Computed values

compound  space group  system  functional  remark  result  experiment
cubic perovskite LaAlO3  -  -  r2SCAN  doubtful  directionally averaged hole effective mass (harmonic mean) 0.913 m_e  -
SnPbGe2P2As2  Cm  2/2 superlattice  revPBE+D3(BJ)  -  E_f 0.03 eV per atom  -
AsSbSe2Te  -  free-standing 2D crystal, bilayer, 180° twist, Se on top of As  HSE03  doubtful  ionization energy 5.45 eV  -
Th2N2BrCl  P21/m  2/2 superlattice  PET-MAD-S 1.6 (machine-learned potential)  -  bulk modulus K 64 GPa  -
TaSe2  -  sheet  PBE+D3(BJ)  -  vacuum work function 5.36 eV  -
In2AlGaN4  I-4  3/3 superlattice  PBE  -  mean atomic volume 13.4 A^3/atom  -
GeC  -  free-standing 2D crystal  PBE  -  electron affinity 2.69 eV  -
Cs2V2I3Br3  P-3m1  2 + 2 superlattice  r2SCAN  not the ground state  E_f -1.57 eV per atom  -
ZrCl4  P2/c  -  LDA  doubtful  m_e* 2.24 m_e  -
Cs2SnGeBr6  P4/mmm  1/1 superlattice  r2SCAN  doubtful: the gap is so narrow that the bands may be inverted  m_e* 0.12 m_e  -
B1 HfC  -  -  PBEsol  -  N(E) within ~0.4 eV of E_F 0.150 states/eV per atom  -
VCoCuAl  P4mm  -  PET-OMat-S (machine-learned potential)  -  Voigt–Reuss–Hill shear modulus 65.19 GPa; modulus of elasticity (Hill average) 171.3 GPa; elastic constant C11 205.5 GPa; elastic constant C12 107.8 GPa; elastic constant C13 142.7 GPa; elastic constant C33 187.2 GPa  -
ordered In0.5Ga0.5S  -  free-standing 2D crystal, double layer, 180° relative rotation, S facing a hollow of the other layer  PBE+D3(BJ)  doubtful  ionization energy 5.67 eV  -
ordered Zn0.5Cd0.5Te  P3m1  4/4 superlattice  PBE  -  directionally averaged hole effective mass (harmonic mean) 0.219 m_e  -
rock-salt LiBr  Fm-3m  -  PBEsol  -  computed band gap 4.74 eV  band gap 7.9 eV
NbMoAs2  P21/m  -  PBEsol  doubtful: it includes the strain energy of another functional's geometry  E_f -0.45 eV per atom  -
HfZrW2N4  P-6m2  1/1 superlattice  MACE-MPA-0 (machine-learned potential)  -  mean atomic volume 11.0 A^3/atom  -
InS  -  sheet, two layers, turned 180°, S over a hollow  revPBE+D3(BJ)  -  ionization energy 6.00 eV  -
CrPI  -  sheet, two layers, parallel, P over a hollow  rev-vdW-DF2  -  magnetic moment per atom 0.67 μB per atom  -
InGaAl2P4  Pm  1/1 superlattice  PBEsol  -  mean atomic volume 21.5 A^3/atom  -
SnS2  -  sheet, two layers, parallel, S over a deeper S  PBE+D3(BJ)  -  unit cell dimension a 3.660 Å; average nearest-neighbor distance ⟨d_NN⟩ 2.580 Å; distance between the outermost atomic planes 8.790 Å; interlayer separation d (center to center) 5.826 Å  -
TiS2  -  free-standing 2D crystal, double layer, interlayer rotation 180°, S–S eclipsed across the interface  SCAN  doubtful: the gap is so narrow that the bands may be crossed or inverted  computed minimum direct band gap 0.582 eV  -
PdNiGe2  Pmc21  -  PET-OMat-S (machine-learned potential)  -  E_f -0.36 eV per atom  -
SrMgZnN2  P2/m  1 + 1 superlattice  PET-OMat-S (machine-learned potential)  -  E_f -0.55 eV per atom  -
NiAs-type MoN  P63/mmc  -  PBE  -  unit cell dimension a 2.858 Å; length of lattice vector c 5.689 Å; crystal density 9.074 g/cm^3; average nearest-neighbor distance ⟨d_NN⟩ 2.178 Å; mean separation ⟨d⟩ between molybdenum and its 6 closest neighbors 2.178 Å  MoN (phase not stated): density 9180 kg/m³
Co2Pd2BiSbAs2  Pmm2  1/1 superlattice  SCAN  -  N(E) within ~0.4 eV of E_F 0.634 states/eV per atom  -
HgPbO3  R-3c  -  PBEsol  -  unit cell dimension a 5.809 Å; length of lattice vector c 14.49 Å; crystal density 10.72 g/cm^3; average nearest-neighbor distance ⟨d_NN⟩ 2.187 Å; mean separation ⟨d⟩ between lead and its 6 closest neighbors 2.187 Å  -
Ba2ZrPbO6  P4/mmm  1/1 superlattice  PBE  -  mean atomic volume 15.7 A^3/atom  -
2H-WSe2  -  -  GW (G0W0 from LDA)  doubtful  computed band gap 1.20 eV  band gap 1.2 eV (indirect)
Nb2MoWS2Se6  Pmm2  1/1 superlattice  r2SCAN+rVV10  -  crystal density 6.678 g/cm^3; average nearest-neighbor distance ⟨d_NN⟩ 2.502 Å; unit cell dimension a 3.360 Å; b-axis lattice constant 12.78 Å; length of lattice vector c 5.813 Å; mean separation ⟨d⟩ between tungsten and its 6 closest neighbors 2.502 Å  -
InGa2N3  Imm2  -  PBE  -  unit cell dimension a 3.319 Å; b-axis lattice constant 10.00 Å; length of lattice vector c 4.727 Å; crystal density 6.271 g/cm^3; average nearest-neighbor distance ⟨d_NN⟩ 1.999 Å; mean separation ⟨d⟩ between gallium and its 4 closest neighbors 1.982 Å  -
SnPbSeTe  P2/m  1/1 superlattice  PBEsol  -  mean atomic volume 29.7 A^3/atom  -